TASK predicts that V_Ge near the Al$_2$O$_3$/Ge(001) interface (in Ge, 3.3 Å from interface 1 (upper Ge(001) face in contact with Al$_2$O$_3$), site coordinated by 4 Ge) (remark: one site in one model; one charge is only metastable; not converged with the cell's size; the same calculation in HSE06 missed its lab check) has a (-3/-4) charge transition level above the Ge VBM of 1.01 eV.